{"compound": "FeSO₄", "space_group": "Cmcm, No. 63", "expt.": "ordered moment = 4.1 μB (CrVO4 type, for Fe)", "method": "HSE", "largest spin moment on one atom [μB]": 3.444}